Computed values

Formula, Symmetry, Case, Theory, Remark, Result, experiment
Ti2Fe2Rh2SiAl, P-4m2, -, PET-OMat-S (machine-learned potential), -, lowest optical phonon frequency at Γ (imaginary shown as negative) 152.1 1/cm, -
FeGa4Al, I4/mcm, +1% strain applied along the [110] axis, PBEsol, -, density of states within about 0.4 eV of the Fermi energy 0.603 states/eV per atom; spin polarization around the Fermi energy -15.18 %; maximum atom-resolved spin moment 0.472 μB; strain energy per atom 0.520 meV atom⁻¹; uniaxial stress (tension positive) 1.186 GPa, -
BaHSeBr, P6_3mc, -, r2SCAN, -, cell volume per atom 30.8 Å^3/atom, -
NbTa7, P4/mmm, -, r2SCAN, -, density of states within about 0.2 eV of the Fermi energy 1.312 states/eV per atom, -
Cu3W13, Amm2, -, TM, -, density of states within about 0.4 eV of the Fermi energy 0.704 states/eV per atom, -
C4H10Se, P1, +1.5% (010) biaxial strain, rVV10, -, orientationally averaged effective hole mass (harmonic average) 5.676 m_0, -
MnAl4, I4/m, -, PBEsol+SOC, -, density of states within about 0.2 eV of the Fermi energy 0.516 states/eV per atom; maximum atom-resolved spin moment 1.436 μB; maximum absolute site-resolved orbital moment m_orb 0.017 μB, -
La4GaSnGe4, P4/m, -, PET-OMat-S (machine-learned potential), -, bulk modulus 57 GPa, -
Co6PtGe4, P3m1, +3% (0001) biaxial strain, LDA, -, magnetic moment per atom 0.28 μB/atom, -
NaIn2Br3, C2/c, "C2 ordered phase, 56% dissimilar pairs", PBEsol, doubtful: it relaxed to a cell whose proportions differ from the given one's by over 8%, average high-frequency dielectric constant 5.622; long-wavelength refractive index n_∞ averaged over polarisation directions 2.371, -
ZrFe2Ge, Fm-3m, -, LDA, -, bulk modulus 226 GPa, -
Co6Fe3Al2In, Immm, -0.75% uniaxial strain along [100], PBEsol, -, density of states within about 0.4 eV of the Fermi energy 0.500 states/eV per atom; spin polarization around the Fermi energy -11.68 %; maximum atom-resolved spin moment 2.782 μB; strain energy per atom 0.555 meV atom⁻¹; uniaxial stress (tension positive) -1.926 GPa, -
K2TaNbO6, Cm, -, DD-r2SCANH, -, calculated band gap 4.22 eV, KTa0.5Nb0.5O3 (alloy): band gap 3.6 eV
Pd2AuIn, P4/mmm, -, MACE-MPA-0 (machine-learned potential), -, C44 64.84 GPa; Poisson's ratio from the Hill-averaged bulk and shear moduli 0.348; longitudinal acoustic velocity (polycrystalline average) 3.901 km s⁻¹; transverse sound velocity v_t of the polycrystalline aggregate 1.885 km s⁻¹; θ_D from elastic constants 244.6 K, -
CH4As2O, P-42_1m, at a pressure of 3 GPa, optB88-vdW, -, "calculated direct gap E_g,dir 1.122 eV", -
Zn2HgS2Te, I-4m2, -, r2SCAN, -, orientationally averaged effective hole mass (harmonic average) 0.222 m_0, -
CrFe2Ru, P4mm, -, PBEsol, not the ground state, magnetic moment per atom 1.18 μB/atom, -
TiNbN2, P4/mmm, -0.8% (001) biaxial strain, vdW-DF-cx, -, cell volume per atom 10.1 Å^3/atom, -
kesterite Cu2ZnSnSe4, I-4, "-3% uniaxial strain along [100], other dimensions held", PET-OMat-S (machine-learned potential), -, strain energy per atom 5.147 meV atom⁻¹; uniaxial stress (tension positive) -2.327 GPa, -
TeSe3O, P1, "+3% biaxial strain in the (001) plane, other dimensions held", HSE06, -, calculated band gap 1.83 eV, -
ZnZrO3, I4/mcm, -, PBEsol, -, m_e* 0.24 m_0, -
NaCdInCl6, P312, -, r2SCAN, -, cell volume per atom 25.7 Å^3/atom, -
Hg2Cd3S4Te, R3m, -, r2SCAN, -, cell volume per atom 27.5 Å^3/atom, -
Pb3Be2S5, I4/mmm, -, r2SCAN, -, enthalpy of formation -0.51 eV per atom, -
Sr2HgGe, P4/mmm, "P4/mmm ordered phase, 67% dissimilar pairs", PBEsol, -, bulk modulus 38 GPa, -
TaCu, Pm-3m, -, PBEsol, doubtful, ⟨v_F⟩ 3.536 10⁵ m/s, -
CdZnTe2, Pna2_1, -3.6% strain applied along the [001] axis, mBJ, -, m_e* 0.26 m_0, -
Hf2Ti2C3O, R-3m, at 15 GPa, r2SCAN, -, bulk modulus 295 GPa, -
Hf4FeCu3, P4/mmm, -, PBEsol, -, transverse sound velocity v_t of the polycrystalline aggregate 1.830 km s⁻¹; θ_D from elastic constants 243.7 K, -
ScBiH2ClI3, P3m1, using the YScH2ClI3 cell parameters, HSE06+D3, -, calculated band gap 1.04 eV, -
Au4Zn5, I4/mmm, -, PBEsol, -, enthalpy of formation -0.17 eV per atom, -
Nb5Ir4Pd, P4/mmm, +2% strain applied along the [001] axis, r2SCAN, -, cell volume per atom 16.1 Å^3/atom, -